SrZrTeO6 (P312), temperature: 300, grain: 20, mass of: Sr, mass: 24.3; Boltzmann equation in r2SCAN, with Sr's mass set to 24.3; average lattice thermal conductivity at 300 K for a grain size of 20 nm (BTE, r2SCAN, atomic mass of one element modified): 2.61 W/(m K)
orthorhombic MgZnPtO4 (Imma, no. 74), temperature: 300, grain: 20, mass of: Pt, mass: 24.3; Boltzmann equation in r2SCAN, with Pt's mass set to 24.3; average lattice thermal conductivity at 300 K for a grain size of 20 nm (BTE, r2SCAN, atomic mass of one element modified): 5.77 W/(m K)
Ga2AlN3 (Cmc21), temperature: 300, grain: 20, mass of: Al, mass: 69.7; Boltzmann equation in r2SCAN, with Al's mass set to 69.7; average lattice thermal conductivity at 300 K for a grain size of 20 nm (BTE, r2SCAN, atomic mass of one element modified): 18.28 W/(m K)
YAB (YAl3(BO3)4), temperature: 300, grain: 20, mass of: Al, mass: 69.7; Boltzmann equation in r2SCAN, with Al's mass set to 69.7; average lattice thermal conductivity at 300 K for a grain size of 20 nm (BTE, r2SCAN, atomic mass of one element modified): 4.09 W/(m K)
Mg2HgZn2Se5 (C2), temperature: 300, grain: 20, mass of: Hg, mass: 65.4; Boltzmann equation in r2SCAN, with Hg's mass set to 65.4; average lattice thermal conductivity at 300 K for a grain size of 20 nm (BTE, r2SCAN, atomic mass of one element modified): 1.29 W/(m K)
triclinic Zr3SnO8 (P1, no. 1), temperature: 300, grain: 20, mass of: Sn, mass: 91.2; Boltzmann equation in r2SCAN, with Sn's mass set to 91.2; average lattice thermal conductivity at 300 K for a grain size of 20 nm (BTE, r2SCAN, atomic mass of one element modified): 3.16 W/(m K)
monoclinic ordered Mg0.25Zn0.75O (Cm, no. 8), temperature: 300, grain: 20, mass of: Mg, mass: 65.4; Boltzmann equation in r2SCAN+rVV10, with Mg's mass set to 65.4; average lattice thermal conductivity at 300 K for a grain size of 20 nm (BTE, r2SCAN, atomic mass of one element modified): 9.70 W/(m K)
rhombohedral CdGa10O16 (R3m, no. 160), temperature: 300, grain: 20, mass of: Cd, mass: 24.3; Boltzmann equation in r2SCAN, with Cd's mass set to 24.3; average lattice thermal conductivity at 300 K for a grain size of 20 nm (BTE, r2SCAN, atomic mass of one element modified): 2.63 W/(m K)